## Mo₂S₅TeW (Cm, no. 8)
r2SCAN+D3(BJ) results
mean electron effective mass: 0.64 electron masses

## AlMnSi (Pnma, no. 62), Si_Mn⁰ defect, calculated in a cell of 24 atoms
TASK results
remark: doubtful: the moment doesn't fit the electron count, so bands are partly filled on this k-mesh
computed gap between filled and empty levels: 0.000 eV

## Pt2AuCu9 (P4/mmm), neutral Cu vacancy (site 1 of 4), 48-atom cell, from the pure elements
SevenNet-0 (machine-learned potential) results
formation energy: 0.6 eV

## HgMgS₂Se₂Zn₂ (Cm, no. 8)
DFT-PBEsol results
formation energy: -0.7 eV per atom

## Ca₃LaNi₈ (R3m, no. 160), Vac_Ca⁰ defect (next to 1 Ca, 3 La and 12 Ni), 36-site supercell, all Δμ = 0 relative to the elemental phases
DFT-r2SCAN results
formation energy: 0.2 eV

## AsIn₄PSb₂ (Amm2, no. 38)
DFT (LDA) results
remark: doubtful: it includes the strain energy of another functional's geometry
formation energy: -0.1 eV per atom

## CGe₃Te₄Y₈ (R3̄m, no. 166), Sb_Ge defect, 1-in-6 replacement
SCAN+rVV10 results
remark: doubtful: it includes the strain energy of another functional's geometry
substitution energy: -0.5 eV

## silver metaborate (AgBO₂) (I4̄2d, no. 122), (110) surface plane, 11.5 Å thin film
DFT-r2SCAN results
surface energy: 0.4 J/m²

## Fe₂Ge₃Mn₃ (P6₃/mcm, no. 193), Si_Ge defect, 1-in-12 replacement
DFT-PBEsol results
density of states within about 0.4 eV of the Fermi level: 0.784 states/eV per atom
spin polarisation near the Fermi level: -42.66 %
net spin moment of the cell: 46.58 μB
largest spin moment on one atom: 2.901 μB

## MoO₆W (Pm, no. 6)
r2SCAN+rVV10 results
computed smallest direct gap: 2.769 eV

## Au₃Ba₂CaSn₄ (P4̄m2, no. 115), Ca_Ba⁰ defect, 30-site supercell, all Δμ = 0 relative to the elemental phases
DFT-r2SCAN results
formation energy: 0.7 eV

## Ga₂OY₄ (I4/mmm, no. 139)
r2SCAN+D3(BJ) results
density of states within about 0.2 eV of the Fermi level: 0.342 states/eV per atom